DFT results

| formula | case | functional | remark | desorption energy (E$_{des}$) of the etch product [eV] |
|---|---|---|---|---|
| surface-chlorinated monoclinic HfO$_{2}$(-111) (Cl coverage: 9.2 atoms/nm²) | reaction Hf(C2H5)* + 3 Cl* → Hf vacancy + HfCl3(C2H5)(g) at a top Hf atom (originally bonded to 4 O and 3 Cl), 1.31 nm² cell | rev-vdW-DF2//r²SCAN+rVV10 | not checked against measurements; includes the strain of a crowded layer; may include a rearrangement of the surface | 1.26 |
| amorphous AlF3 | reaction Al(PMe3)* + 3 F* → Al vacancy + AlF3(PMe3)(g) at a top Al atom (originally bonded to 5 F), 1.39 nm² cell | rev-vdW-DF2//r²SCAN+rVV10 | not checked against measurements; a state may be metastable; one site of one small amorphous model | 3.26 |
| fluorine-passivated α-Al$_{2}$O$_{3}$(0001) with 10.2 fluorine atoms per nm² | reaction AlBr2* + F* → Al vacancy + AlFBr2(g) at a top Al atom (originally bonded to 3 F and 3 O), in a rebuilt form of the surface, 1.37 nm² cell | rev-vdW-DF2//r²SCAN+rVV10 | not checked against measurements; the starting site has a lower form; the surface has many rebuilt forms, and lower ones may exist | 3.93 |